Simulation summary

formula & system & theory & remark & ground-state partial charge on Ru from Bader analysis [e] & net Bader charge of the core-ionized ruthenium atom, core-hole charge included [e] \\
\hline
bare Ru(0001) surface & surface Ru atom (bonded to 9 Ru, and to Cl and Hf of the adsorbate; 0.1 Å above the adsorbate-free surface's top heavy atom; one of 2 alike) beside the adsorbed product of the step HfCl4 → HfCl3* + Cl*, coverage 0.99 per nm² & r2SCAN on r2SCAN+rVV10 geometries & the product may have lower forms & -0.01 & -0.28 \\